Computed values

According to DFT-r2SCAN, a neutral Sc-site vacancy in monoclinic wolframite scandium orthoniobate (Sc-rich chemical potentials) has a defect formation energy of 13.9 eV.